Simulation summary

1. Ba<sub>6</sub>Se<sub>3</sub>I<sub>2</sub> in #12: r2SCAN+rVV10 ⟨q<sub>Bader</sub>⟩(Ba) 1.20 e, ⟨q<sub>Bader</sub>⟩(Se) -1.55 e, ⟨q<sub>Bader</sub>⟩(I) -0.97 e
2. Sr<sub>2</sub>NiO<sub>4</sub> in #227: r2SCAN+U ⟨q<sub>Bader</sub>⟩(Sr) 1.57 e, ⟨q<sub>Bader</sub>⟩(Ni) 1.57 e, ⟨q<sub>Bader</sub>⟩(O) -1.18 e
3. CaB<sub>4</sub>Se<sub>7</sub> in #31: HSE06 calculated bandgap 3.16 eV
4. Zr<sub>6</sub>Cr<sub>7</sub> in #12: r2SCAN ⟨q<sub>Bader</sub>⟩(Zr) 0.70 e, ⟨q<sub>Bader</sub>⟩(Cr) -0.60 e